Computed values

Ge$_6$SeTe$_5$ (Cm) (-1% biaxial strain in the (001) plane) was studied in r2SCAN, where its electron effective mass equals 0.22 m_e.

GaAl6As7 (R3m) (+2.25% shear strain between [0001] and [1-100]) was studied in PBE, where its electron effective mass equals 0.10 m_e.

Within PBE, Cs$_3$IBr$_2$ (P$\bar{6}$m2) is found to have an electron effective mass of 0.39 m_e.

magnesium zinc oxide (MgZn$_5$O$_6$) (R3) (-2% biaxial strain in the (0001) plane) was studied in PBE, where its electron effective mass equals 0.19 m_e.

Al2PAs (Cm) was studied in PBE (remark: doubtful), where its electron effective mass equals 0.31 m_e.

Within PBEsol, In$_2$Al$_2$P$_3$Sb (Amm2) (Ima2 order) is found to have an electron effective mass of 0.12 m_e.

Within PBE, double perovskite barium yttrium niobate (+1.5% uniaxial strain along [111], other dimensions held) (remark: doubtful) is found to have an electron effective mass of 0.70 m_e.

Within PBE+D3(BJ), LaNaOS (P4/nmm) is found to have an electron effective mass of 0.40 m_e.

Within PBE, magnesium cadmium zinc oxide (Mg$_2$CdZnO$_4$) (P4mm) is found to have an electron effective mass of 0.24 m_e.

LiBe2BO3F2 (R32) was studied in r²SCAN+D3(BJ), where its electron effective mass equals 0.65 m_e.

barium bismuth niobium oxide (Ba$_2$BiNbO$_6$) (I4/m) was studied in PBE, where its electron effective mass equals 0.55 m_e.

SnGeSi$_2$O$_8$ (Pm) (+2.4% uniaxial strain along [001]) was studied in r2SCAN, where its electron effective mass equals 0.36 m_e.

Within PBEsol, copper indium gallium oxide (Cu$_2$InGaO$_4$) (C2/m) is found to have an electron effective mass of 0.46 m_e.

ordered Ga$_{0.75}$Al$_{0.25}$P (Amm2) (+1% biaxial strain in the (001) plane) was studied in PW91 (remark: doubtful), where its electron effective mass equals 0.21 m_e.

sodium chromium selenide (NaCrSe$_2$) (R$\bar{3}$m) was studied in r2SCAN, where its electron effective mass equals 0.43 m_e.

copper indium scandium oxide (Cu$_2$InScO$_4$) (P$\bar{3}$m1) was studied in rev-vdW-DF2+U, where its electron effective mass equals 0.45 m_e.

Within RPBE, cubic tricesium antimonide (+1.2% uniaxial strain along [110]) is found to have an electron effective mass of 0.21 m_e.

magnesium cadmium zinc selenide (MgCdZn$_2$Se$_4$) (P3m1) was studied in LDA, where its electron effective mass equals 0.10 m_e.

ScAl5N6 (C2/m) (+1% uniaxial strain along [010]) was studied in PBEsol, where its electron effective mass equals 0.47 m_e.

Within PBEsol, tantalum niobium oxide (TaNbO$_5$) (P2/m) (+0.75% biaxial strain in the (001) plane) is found to have an electron effective mass of 1.25 m_e.

Within PBEsol, alpha-quartz-type carbon dioxide is found to have an electron effective mass of 1.08 m_e.

Within LDA, a 2D slab of indium gallium telluride (InGa$_5$Te$_6$) (+2.4% biaxial strain in its plane) is found to have an electron effective mass of 0.21 m_e.

Within PBE, ordered Mg$_{0.6}$Zn$_{0.4}$O (R$\bar{3}$m) is found to have an electron effective mass of 0.29 m_e.

Within r2SCAN, hafnium zirconium oxide (Hf$_2$ZrO$_6$) (I4/mmm) (at 12 GPa) is found to have an electron effective mass of 0.97 m_e.